Calculated properties

The reaction Mg-O + H2O → Mg-OH + H-O of one molecule with one Mg-O bond in amorphous MgSiO3 (at one 1.99 Å bond picked as typical, with the attacked Mg bonded to 5 O, and the leaving O to 1 Si and 2 Mg at angles of 121° and 145° to the bond) was studied in r2SCAN+rVV10 (remark: a learned potential made the glass; other bonds change too; the attacked bond doesn't fully break; the product is barely a minimum), where its ΔE_ZPE for the reaction (starting from the free gas and the empty glass) equals 0.13 eV.